Computed values

CH3CHCH2(ads) → CH3CHCH(ads) + H(ads) on the Ru(0001) surface; r2SCAN+rVV10//rev-vdW-DF2 (remark: the same calculation in rev-vdW-DF2 missed its lab check); ETS − EIS, with the adsorbed reactant as initial state: 0.24 eV; energy of the activated complex relative to the reactant in the gas phase: -1.50 eV
CH3C(CH2)(CH3)NH2(ads) → CH3C(CH)(CH3)NH2(ads) + H(ads) on the Mo(110) surface; r2SCAN+rVV10//rev-vdW-DF2 (remark: the same calculation in rev-vdW-DF2 missed its lab check); ETS − EIS, with the adsorbed reactant as initial state: 0.45 eV